{"formula": "trigonal SnGeSi4", "sg": "P3m1, no. 156", "xc": "PBE", "remark": "without LO-TO splitting", "highest zone-center phonon [cm⁻¹]": 472}
{"formula": "LiInTe2", "sg": "P3m1", "xc": "PET-OMat-S (machine-learned potential)", "remark": "without LO-TO splitting", "highest zone-center phonon [cm⁻¹]": 348}
{"formula": "monoclinic PdNiGe2", "sg": "P2_1/m, no. 11", "xc": "MACE-MPA-0 (machine-learned potential)", "remark": "without LO-TO splitting", "highest zone-center phonon [cm⁻¹]": 232}
{"formula": "monoclinic Bi2Sb4Se6Te3", "sg": "C2/m, no. 12", "xc": "PET-OMat-S+D3(BJ) (machine-learned potential)", "remark": "without LO-TO splitting", "highest zone-center phonon [cm⁻¹]": 177}
{"formula": "orthorhombic MnRuP2", "sg": "Pmn2_1, no. 31", "xc": "MACE-MPA-0 (machine-learned potential)", "remark": "without LO-TO splitting", "highest zone-center phonon [cm⁻¹]": 379}
{"formula": "Ga2AlBi3", "sg": "I-4m2", "xc": "MACE-MPA-0 (machine-learned potential)", "remark": "without LO-TO splitting", "highest zone-center phonon [cm⁻¹]": 252}
{"formula": "monoclinic In5GaSe6", "sg": "Cm, no. 8", "xc": "PET-OMAD-S+D3(BJ) (machine-learned potential)", "remark": "without LO-TO splitting", "highest zone-center phonon [cm⁻¹]": 258}
{"formula": "monoclinic ordered PtGe0.5Si0.5", "sg": "P2_1/m, no. 11", "xc": "PET-MAD-S 1.6 (machine-learned potential)", "remark": "without LO-TO splitting", "highest zone-center phonon [cm⁻¹]": 360}
{"formula": "orthorhombic AlGa2As3", "sg": "Cmc2_1, no. 36", "xc": "PET-MAD-S 1.6+D3(BJ) (machine-learned potential)", "remark": "without LO-TO splitting", "highest zone-center phonon [cm⁻¹]": 357}
{"formula": "BN", "sg": "P-6m2", "case": "sheet, 1 layer", "xc": "rev-vdW-DF2", "remark": "without LO-TO splitting", "highest zone-center phonon [cm⁻¹]": 1343}
{"formula": "FeCo2Pt", "sg": "C2/m", "xc": "PET-OMat-S (machine-learned potential)", "remark": "without LO-TO splitting", "highest zone-center phonon [cm⁻¹]": 264}
{"formula": "rhombohedral Ti3NbCN3", "sg": "R3m, no. 160", "xc": "MACE-MPA-0 (machine-learned potential)", "remark": "without LO-TO splitting", "highest zone-center phonon [cm⁻¹]": 619}
{"formula": "orthorhombic Ta4VC5", "sg": "Immm, no. 71", "xc": "PET-OMat-S (machine-learned potential)", "remark": "without LO-TO splitting", "highest zone-center phonon [cm⁻¹]": 675}
{"formula": "ScAlO3", "sg": "C2/m", "xc": "SevenNet-0 (machine-learned potential)", "remark": "without LO-TO splitting", "highest zone-center phonon [cm⁻¹]": 743}
{"formula": "monoclinic ordered Si1.5Ge0.5C", "sg": "C2, no. 5", "xc": "SevenNet-0 (machine-learned potential)", "remark": "without LO-TO splitting", "highest zone-center phonon [cm⁻¹]": 734}
{"formula": "rhombohedral ordered InP0.6As0.4", "sg": "R3m, no. 160", "xc": "PBEsol", "remark": "without LO-TO splitting", "highest zone-center phonon [cm⁻¹]": 321}
{"formula": "rhombohedral GeSi3C3Sn", "sg": "R3m, no. 160", "xc": "SevenNet-0 (machine-learned potential)", "remark": "without LO-TO splitting", "highest zone-center phonon [cm⁻¹]": 850}
{"formula": "monoclinic AgCu6", "sg": "C2/m, no. 12", "xc": "PET-OMAD-S (machine-learned potential)", "remark": "without LO-TO splitting", "highest zone-center phonon [cm⁻¹]": 231}
{"formula": "HfTiN2", "sg": "P-6m2", "xc": "PBE", "remark": "without LO-TO splitting", "highest zone-center phonon [cm⁻¹]": 665}
{"formula": "trigonal NiCu2Al", "sg": "P3m1, no. 156", "xc": "PBE", "remark": "without LO-TO splitting", "highest zone-center phonon [cm⁻¹]": 338}
{"formula": "orthorhombic In2GaAsSb2", "sg": "Imm2, no. 44", "xc": "MACE-MPA-0 (machine-learned potential)", "remark": "without LO-TO splitting", "highest zone-center phonon [cm⁻¹]": 204}
{"formula": "tetragonal ordered Sc0.5In0.5N", "sg": "P4/mmm, no. 123", "xc": "LDA", "remark": "without LO-TO splitting", "highest zone-center phonon [cm⁻¹]": 520}
{"formula": "Al5PAs3Sb", "sg": "R3m", "xc": "LDA", "remark": "without LO-TO splitting", "highest zone-center phonon [cm⁻¹]": 432}
{"formula": "L10 PdNi", "sg": "P4/mmm", "xc": "RPBE", "remark": "without LO-TO splitting", "highest zone-center phonon [cm⁻¹]": 227}